Simulation summary

Within rev-vdW-DF2//r2SCAN+rVV10, a neutral S atom on Si's site in clean Si(001) 2×1 surface, four-dimer cell (lateral cell area of 1.18 nm²) (remark: r2SCAN+rVV10 missed its lab check; the dopant has lost some of that site's bonds) is found to have a segregation energy from the ninth to the sixth atomic layer, negative if favourable of -0.16 eV.
lithium and silicon co-doped zinc blende GaN, 2.08 at.% Li and 4.17 at.% Si on the cation sublattice (cell and ions relaxed to zero stress, single Ga45Si2LiN48 SQS cell) was studied in DFT (LDA) (remark: not checked against measurements), where its lattice constant a equals 4.444 Å.